crystal & symmetry & method & shear modulus [GPa] & Young's modulus [GPa] \\
\hline
Li1 Ni3 O4 & Pm-3m & r²SCAN+U & 105 & 268 \\
Ba6 In2 K1 O6 & I4/mmm & PBEsol & 29 & 74 \\
B3 N1 Sc3 & P-3m1 & PBEsol & 102 & 252 \\
Cr1 O2 & I4/m & r2SCAN & 45 & 121 \\
ZrIn2 & I41/amd & r2SCAN & 50 & 128 \\
B4 Mg1 Ti1 & Pmmm & r2SCAN & 196 & 444 \\
Ca4 Pb3 Tl1 & P4/mmm & r2SCAN & 9 & 25 \\
Cu1 K2 S2 Se2 V1 & P-1 & r2SCAN & 11 & 29 \\
B4 Mg3 O1 & P-3m1 & r2SCAN & 125 & 296 \\
Co1 Li1 Mg6 O18 Ta4 & P3 & r²SCAN+rVV10 & 87 & 224 \\
Rh2 W1 & Cmcm & r2SCAN & 149 & 385 \\
Ta3Ru2 & P4/m & PBEsol & 83 & 226 \\
Y2BC2 & I4/mmm & PBEsol & 39 & 106 \\
Li3Y13O10N6 & R3m & r2SCAN & 60 & 155 \\
Mg2 S1 Se1 & P-4m2 & r²SCAN+rVV10 & 19 & 51 \\
Ga1 P1 Si2 & R3m & r2SCAN & 63 & 154 \\